Simulation summary

With HISS, we obtain for a nearest-neighbor V_In–Li_Zn pair in InGaZnO4 (indium gallium zinc oxide) (P2/m) (cations ordered, In site, first shell of 6 O with mean distance 2.19 Å, m_tot = 2 μB at q = -2 and 1 μB at q = -3) (remark: one charge is never the lowest (negative U); the pair isn't bound at some charges) a configuration-coordinate difference ΔQ between the q = -2 and q = -3 equilibrium geometries of 3.17 amu^½ Å and a maximum atomic displacement between charge states -2 and -3 of 0.20 angstrom.
With transition-state theory on HSE06-D3(BJ)//r2SCAN+rVV10, we obtain for the reaction [C6H4N3]* + Mo(CO)6 → [C6H4N3]Mo(CO)5* + CO at a full inhibitor layer of benzotriazole (bound by benzotriazole + OH* → C6H4N3* + H2O; 2.1 per nm²), less one molecule per cell, on amorphous SiO2 surface bearing 4.1 OH groups per nm² (surface cell area 1.45 nm², p = 10 Pa) (remark: not checked against measurements; from a constrained structure, not a true saddle; one patch of a glass that a learned potential made; the reference layer relaxed to a lower form; the slab has a lower form; with estimated vibrations) a log10(k/s⁻¹) from the adsorbed state at 250 °C of -1.6.